According to GFN1-xTB (tight binding), 2H-silicon carbide (starting from the wurtzite structure) has an energy relative to the P3m1 structure of 21.96 meV/atom.